First-principles data

At the GFN1-xTB (tight binding) level, a fluorine atom occupying a sulfur lattice site ($\mathrm{F_{S}}$) (6-fold site) in Nb$_3$S$_4$ (P6$_3$/m, no. 176) (on 1 of 16 sublattice sites) shows an electronic density of states near the Fermi level (within about 0.4 eV) of 0.996 states/eV per atom. At the DFT (r2SCAN) level, Ir substituting for Fe (8-fold site) in Fe5Si3 (P63/mcm) (1 in 20) shows an electronic density of states near the Fermi level (within about 0.4 eV) of 0.661 states/eV per atom, a DOS spin polarization near E$_F$ of -59.51 %, a total spin magnetic moment of the cell of 36.06 μ_B and a largest local spin magnetic moment μ$_{spin}$ of 2.340 μ_B. According to DFT (r2SCAN), a lithium atom occupying a zinc lattice site ($\mathrm{Li_{Zn}}$) in ZnCa (R$\bar{3}$m, no. 166) (on 1 of 14 sublattice sites) has an electronic density of states near the Fermi level (within about 0.4 eV) of 0.724 states/eV per atom. According to optPBE-vdW, MoTi$_8$Si$_3$C$_3$ (Cmcm, no. 63) (far configuration) has an electronic density of states near the Fermi level (within about 0.4 eV) of 0.584 states/eV per atom.